DFT results

AlBrI adsorbed on the Al-terminated (110) surface of γ-TiAl was studied in rev-vdW-DF2 (remark: this method missed its lab check), where its formation energy (against Al(s), HBr(g), HI(g) and H2(g)) equals -3.63 eV. The reaction Pd* + PMe3(g) → Pd(PMe3)* at a top Pd atom (originally bonded to 4 Cl) on α-PdCl2, (110) surface (cell area 1.55 nm²) was studied in r2SCAN+rVV10 (remark: not checked against measurements), where its reaction energy of the ligand's uptake equals -1.53 eV. Within scalar-relativistic CCSD(T), the lithium–carbon neutral-atom pair in isolation (vs. Ecm, classical scattering on the repulsive part of V(r), lowest state found) (remark: not checked against measurements) is found to have a momentum-transfer cross section (at 100 eV) of 0.749 Å², a momentum-transfer cross section (at 300 eV) of 0.323 Å², a momentum-transfer cross section (at 1000 eV) of 0.101 Å² and a momentum-transfer cross section (at 3000 eV) of 0.0260 Å². Within PBE0-D3(BJ)//ωB97X-D3(BJ), cleavage of the BBr(SH)–Br bond in gas-phase BBr2(SH) (remark: not checked against measurements) is found to have a bond dissociation energy at 0 K of 4.18 eV.